crystal  space group  system  theory  remark  result
4H-SiC  P6₃mc  Si-site Mg neighboring Si-site Ti, on the quasi-cubic site of Si and the quasi-cubic site of Si, net spin 1 μB at charge -1 and 0 μB at charge -2  DD-r2SCAN  such values missed their lab check  Franck–Condon relaxation energy in charge state -1 after a vertical transition from charge state -2 0.36 eV; dimensionless Huang–Rhys coupling constant S for the defect relaxing in charge state -1 from its charge -2 geometry 5.1; accepting-mode phonon energy ħΩ for charge state -1, along the -1/-2 configuration coordinate 62 meV; Franck–Condon relaxation energy in charge state -2 after a vertical transition from charge state -1 0.43 eV; dimensionless Huang–Rhys coupling constant S for the defect relaxing in charge state -2 from its charge -1 geometry 5.7; accepting-mode phonon energy ħΩ for charge state -2, along the -1/-2 configuration coordinate 69 meV
Ga1 N1  -  Ga-site Mn neighboring N-site S, net spin 4 μB at charge +1 and 5 μB at charge 0, in a metastable form at charge +1  DD-r2SCAN  such values missed their lab check  Franck–Condon relaxation energy in charge state +1 after a vertical transition from charge state 0 0.64 eV; dimensionless Huang–Rhys coupling constant S for the defect relaxing in charge state +1 from its charge 0 geometry 13; accepting-mode phonon energy ħΩ for charge state +1, along the +1/0 configuration coordinate 45 meV; Franck–Condon relaxation energy in charge state 0 after a vertical transition from charge state +1 0.74 eV; dimensionless Huang–Rhys coupling constant S for the defect relaxing in charge state 0 from its charge +1 geometry 15; accepting-mode phonon energy ħΩ for charge state 0, along the +1/0 configuration coordinate 45 meV
alpha-Al₂O₃  R3̄c  Al-site Co, net spin 3 μB at charge -1 and 2 μB at charge -2  HSE06 hybrid DFT  such values missed their lab check  Franck–Condon relaxation energy in charge state -1 after a vertical transition from charge state -2 1.14 eV; dimensionless Huang–Rhys coupling constant S for the defect relaxing in charge state -1 from its charge -2 geometry 14; accepting-mode phonon energy ħΩ for charge state -1, along the -1/-2 configuration coordinate 72 meV; Franck–Condon relaxation energy in charge state -2 after a vertical transition from charge state -1 1.09 eV; dimensionless Huang–Rhys coupling constant S for the defect relaxing in charge state -2 from its charge -1 geometry 14; accepting-mode phonon energy ħΩ for charge state -2, along the -1/-2 configuration coordinate 69 meV
monoclinic ZrO₂  -  Zr-site Pt, net spin 1 μB at charge -3 and 0 μB at charge -4, in a metastable form at charge -3  DD-r2SCAN  it has rearranged away from the named sites; one charge is never the lowest (negative U); such values missed their lab check  Franck–Condon relaxation energy in charge state -3 after a vertical transition from charge state -4 1.28 eV; dimensionless Huang–Rhys coupling constant S for the defect relaxing in charge state -3 from its charge -4 geometry 47; accepting-mode phonon energy ħΩ for charge state -3, along the -3/-4 configuration coordinate 23 meV; Franck–Condon relaxation energy in charge state -4 after a vertical transition from charge state -3 1.51 eV; dimensionless Huang–Rhys coupling constant S for the defect relaxing in charge state -4 from its charge -3 geometry 64; accepting-mode phonon energy ħΩ for charge state -4, along the -3/-4 configuration coordinate 20 meV
monoclinic HfO₂  -  Ni interstitial, net spin 1 μB at charge -1 and 0 μB at charge -2  r2SCAN meta-GGA  one charge is never the lowest (negative U); such values missed their lab check  Franck–Condon relaxation energy in charge state -1 after a vertical transition from charge state -2 1.63 eV
β-Si3N4  P63/m  Ge on Si's site next to interstitial H, net spin 0 μB at charge +1 and 1 μB at charge 0  HSE06 hybrid DFT  it has rearranged away from the named sites; one charge is never the lowest (negative U); from an extrapolated curve; such values missed their lab check  Franck–Condon relaxation energy in charge state 0 after a vertical transition from charge state +1 3.26 eV
Ga1 P1  -  P on the Ga site, net spin 0 μB at charge +2 and 1 μB at charge +1  HSE06 hybrid DFT  such values missed their lab check  Franck–Condon relaxation energy in charge state +2 after a vertical transition from charge state +1 0.51 eV; dimensionless Huang–Rhys coupling constant S for the defect relaxing in charge state +2 from its charge +1 geometry 18; accepting-mode phonon energy ħΩ for charge state +2, along the +2/+1 configuration coordinate 27 meV; Franck–Condon relaxation energy in charge state +1 after a vertical transition from charge state +2 0.30 eV; dimensionless Huang–Rhys coupling constant S for the defect relaxing in charge state +1 from its charge +2 geometry 15; accepting-mode phonon energy ħΩ for charge state +1, along the +2/+1 configuration coordinate 19 meV
Al1 As1  -  Al-site Cr, net spin 3 μB at charge 0 and 4 μB at charge -1  HSE06 hybrid DFT  such values missed their lab check  Franck–Condon relaxation energy in charge state 0 after a vertical transition from charge state -1 0.19 eV; dimensionless Huang–Rhys coupling constant S for the defect relaxing in charge state 0 from its charge -1 geometry 11; accepting-mode phonon energy ħΩ for charge state 0, along the 0/-1 configuration coordinate 15 meV; Franck–Condon relaxation energy in charge state -1 after a vertical transition from charge state 0 0.18 eV; dimensionless Huang–Rhys coupling constant S for the defect relaxing in charge state -1 from its charge 0 geometry 11; accepting-mode phonon energy ħΩ for charge state -1, along the 0/-1 configuration coordinate 15 meV
Hf1 O4 Zr1  Pc  Hf-site Rh, net spin 1 μB at charge -4 and 0 μB at charge -5, in a metastable form at charge -5  HISS  it has rearranged away from the named sites; one charge is never the lowest (negative U); such values missed their lab check  Franck–Condon relaxation energy in charge state -4 after a vertical transition from charge state -5 1.20 eV; dimensionless Huang–Rhys coupling constant S for the defect relaxing in charge state -4 from its charge -5 geometry 41; accepting-mode phonon energy ħΩ for charge state -4, along the -4/-5 configuration coordinate 24 meV; Franck–Condon relaxation energy in charge state -5 after a vertical transition from charge state -4 1.19 eV; dimensionless Huang–Rhys coupling constant S for the defect relaxing in charge state -5 from its charge -4 geometry 39; accepting-mode phonon energy ħΩ for charge state -5, along the -4/-5 configuration coordinate 26 meV
hafnon (HfSiO₄)  -  O-site N, net spin 1 μB at charge +4 and 2 μB at charge +3  r2SCAN meta-GGA  it has rearranged away from the named sites; the same atoms are lower as another defect; one charge is never the lowest (negative U); the spin is unsure; from an extrapolated curve; such values missed their lab check  Franck–Condon relaxation energy in charge state +4 after a vertical transition from charge state +3 3.63 eV
cubic BAs  -  B-site Ni, net spin 2 μB at charge -1 and 1 μB at charge -2  HISS  such values missed their lab check  Franck–Condon relaxation energy in charge state -1 after a vertical transition from charge state -2 0.15 eV; dimensionless Huang–Rhys coupling constant S for the defect relaxing in charge state -1 from its charge -2 geometry 7.0; accepting-mode phonon energy ħΩ for charge state -1, along the -1/-2 configuration coordinate 21 meV; Franck–Condon relaxation energy in charge state -2 after a vertical transition from charge state -1 0.13 eV; dimensionless Huang–Rhys coupling constant S for the defect relaxing in charge state -2 from its charge -1 geometry 6.3; accepting-mode phonon energy ħΩ for charge state -2, along the -1/-2 configuration coordinate 20 meV
h-BN  P63/mmc  C on N's site, net spin 0 μB at charge +1 and 1 μB at charge 0  HISS  such values missed their lab check  Franck–Condon relaxation energy in charge state +1 after a vertical transition from charge state 0 0.30 eV; dimensionless Huang–Rhys coupling constant S for the defect relaxing in charge state +1 from its charge 0 geometry 3.6; accepting-mode phonon energy ħΩ for charge state +1, along the +1/0 configuration coordinate 60 meV; Franck–Condon relaxation energy in charge state 0 after a vertical transition from charge state +1 0.32 eV; dimensionless Huang–Rhys coupling constant S for the defect relaxing in charge state 0 from its charge +1 geometry 3.8; accepting-mode phonon energy ħΩ for charge state 0, along the +1/0 configuration coordinate 64 meV
quartz (SiO₂)  P3₂21  O-site N neighboring a H interstitial, net spin 1 μB at charge -1 and 0 μB at charge -2, in a metastable form at charge -2  HISS  one charge is never the lowest (negative U); the pair isn't bound at some charges; such values missed their lab check  Franck–Condon relaxation energy in charge state -1 after a vertical transition from charge state -2 2.53 eV
As1 Ga1  -  Ga-site Zn neighboring a Ga vacancy defect, net spin 2 μB at charge 0 and 1 μB at charge -1  DD-r2SCAN  the same atoms are lower as another defect; it has rearranged away from the named sites; such values missed their lab check  Franck–Condon relaxation energy in charge state -1 after a vertical transition from charge state 0 0.68 eV
YAG (Y3Al5O12)  Ia-3d  B on Al's site, on the 24d site with 4 O neighbours at a mean 1.77 Å  HSE06 hybrid DFT  -  Franck–Condon shift for electron capture at charge +1 1.66 eV; average phonon energy ⟨ħω⟩ for electron trapping at a defect of charge +1 61 meV; lower bound on the HR factor for electron capture at charge +1 27.4; configuration-coordinate crossing-point barrier for electron capture by the +1 charge state 1.88 eV
2H-WSe₂  -  Se-site N, net spin 1 μB at charge 0 and 0 μB at charge -1  HISS  such values missed their lab check  Franck–Condon relaxation energy in charge state 0 after a vertical transition from charge state -1 0.03 eV; dimensionless Huang–Rhys coupling constant S for the defect relaxing in charge state 0 from its charge -1 geometry 1.6; accepting-mode phonon energy ħΩ for charge state 0, along the 0/-1 configuration coordinate 18 meV; Franck–Condon relaxation energy in charge state -1 after a vertical transition from charge state 0 0.03 eV; dimensionless Huang–Rhys coupling constant S for the defect relaxing in charge state -1 from its charge 0 geometry 1.7; accepting-mode phonon energy ħΩ for charge state -1, along the 0/-1 configuration coordinate 19 meV